Simulation summary

crystal; case; functional; remark; initial-state O 1s core-level binding energy shift relative to the O average in the defect-free film [eV]; initial-state chemical shift of the O 1s XPS binding energy from the same atom's defect-free value [eV]
amorphous InGaZnO4 of low density (5.24 g/cm³); "O atom (bonded to 2 In and 1 Ga; 3.93 Å from the defect) at interstitial H (charge +1; as a hydroxyl; nearest metals In at 2.6 Å, In at 2.7 Å, In at 2.7 Å, Zn at 2.7 Å and Zn at 3.6 Å)"; r2SCAN meta-GGA; "not checked against measurements; a learned potential made the glass; without the cell's charged background, about 0.2 eV higher per unit of positive charge; with the core hole its sign may differ"; -0.45; 0.17